Simulation summary

Compound & Space group & System & Functional & Work function φ [eV] \\
\hline
La₂Ir₃Al & R-3m, No. 166 & (01-12) surface, another cut & PBE & 3.24 \\
Pd₃ThTe₄ & Pm-3n, No. 223 & (310) surface & r2SCAN+rVV10 & 4.69 \\
zirconium silicon telluride & Cmcm, No. 63 & (010) surface & PBE & 4.73 \\
HfPtPb & Cmcm, No. 63 & (010) surface & r2SCAN+rVV10 & 4.21 \\
CsTh3As4 & R-3m & (0001) surface & r2SCAN & 0.76 \\
Ca5Si3 & I4/mcm & (112) surface & r2SCAN & 2.26 \\
LiPtIn₂ & Fm-3m, No. 225 & (110) surface & r2SCAN & 3.83 \\
Au₂Be & I4/mmm, No. 139 & (105) surface & PBE & 5.03 \\
B2 HfPt & Pm-3m, No. 221 & (110) surface & r2SCAN & 3.92 \\
Pd3Pb2Te2 & Pmmn & (001) surface & r2SCAN & 4.33 \\
AcMgSi & P4/nmm, No. 129 & (001) surface & r2SCAN & 2.88 \\
BaAl2Si2 & I4/mmm & (001) surface & r2SCAN & 1.58 \\
RbLaPt₄ & Pmma, No. 51 & (001) surface & r2SCAN+rVV10 & 2.69 \\
LaScGa & I4/mmm, No. 139 & (001) surface & PBE & 2.51 \\
CsHf₂TiTe₂ & P4/mmm, No. 123 & (001) surface & r2SCAN+rVV10 & 2.14 \\
Ta2In2C & R-3m & (0001) surface & r2SCAN & 4.07 \\